First-principles data

Si (Fd-3m), interstitial Au at the Frank partial of interstitial type, Burgers vector 1/3⟨111⟩, line along ⟨110⟩, fault plane (111), core structure: 5/7 ring, with every atom fourfold, one defect per 15.4 Å of line
functional: r2SCAN
distance from Au to its nearest atom (in the bulk, charge +1): 2.45 Å
Löwdin charge of Au (in the bulk, charge +1): 0.77 e

additional gold atom in the amorphous Al2O3 matrix, q = +3, ensemble mean over amorphous models, lowest-energy site in each
functional: r2SCAN
remark: this method missed its lab check; a learned potential made the glass
distance from Au to its nearest atom: 1.99 Å